Computed values

Q: What does HSE give for SrSb₂(010) surface (P2₁/m) (film thickness 8.7 Å)?
A: The DOS within ~0.2 eV of E_F is 0.199 states/eV per atom.

Q: What does rev-vdW-DF2 give for a neutral Ge-site vacancy (VGe) (next to 4 Cu and 4 Ta) in CuTaGe₂ (P4/nmm) (32 atoms per supercell, pure elements as reference) (remark: doubtful: it includes the strain energy of another functional's geometry)?
A: The defect formation enthalpy ΔH_f is 1.5 eV.

Task: estimate the HISS result for the (100) surface of Fe2PdAl2B2 (Cmmm) (4.3 Å film).
Answer: E_vac − E_F 4.4 eV

Q: What does HSE give for SnCsSb (C2/m) (remark: doubtful: it includes the strain energy of another functional's geometry)?
A: The E_form is -0.4 eV atom⁻¹.